Calculations on Li2 Ni1 S4 Ti1 (P2/m, #10) (uniaxially strained by -1% along [001]) with DFT-PBEsol yield a D(E) averaged from about 0.2 eV below to about 0.2 eV above EF of 0.542 states/eV per atom, an electron spin polarization in an energy window around EF of -12.38 %, a max. atomic spin moment ms of 0.322 Bohr magnetons, a strain-induced change in total energy of 0.366 meV per atom and an applied uniaxial stress (σ > 0 for tension) of -0.475 GPa.

Calculations on Bi1 Fe1 Te2 Zr2 (P-4m2, #115) with PW91 yield a D(E) averaged from about 0.2 eV below to about 0.2 eV above EF of 0.773 states/eV per atom, an electron spin polarization in an energy window around EF of -11.95 % and a max. atomic spin moment ms of 2.459 Bohr magnetons.

With WC, we obtain for Al1 Ni1 Ru1 W1 (F-43m, #216) a D(E) averaged from about 0.2 eV below to about 0.2 eV above EF of 0.737 states/eV per atom and a mean Fermi velocity ⟨vF⟩ of 2.979 10⁵ m/s.

Calculations on Se (C2/m, #12) (under an applied pressure of 4.5 GPa) with DFT-r2SCAN (remark: doubtful) yield a D(E) averaged from about 0.2 eV below to about 0.2 eV above EF of 0.098 states/eV per atom.

Calculations on MoPAs (Cmc21) (+3.6% uniaxial strain along [100], other dimensions held) with DFT (LDA) yield a D(E) averaged from about 0.2 eV below to about 0.2 eV above EF of 0.218 states/eV per atom.

With WC, we obtain for rock-salt HfN (+1.5% biaxial strain parallel to (001)) a D(E) averaged from about 0.2 eV below to about 0.2 eV above EF of 0.301 states/eV per atom and a mean Fermi velocity ⟨vF⟩ of 10.88 10⁵ m/s.

Calculations on NiPtS2 (P-3m1) with LAK yield a D(E) averaged from about 0.2 eV below to about 0.2 eV above EF of 0.589 states/eV per atom and a mean Fermi velocity ⟨vF⟩ of 3.341 10⁵ m/s.

With DFT-PBE, we obtain for S6 Ti1 Zr2 (Immm, #71) a D(E) averaged from about 0.2 eV below to about 0.2 eV above EF of 0.433 states/eV per atom, an electron spin polarization in an energy window around EF of 53.87 % and a max. atomic spin moment ms of 0.201 Bohr magnetons.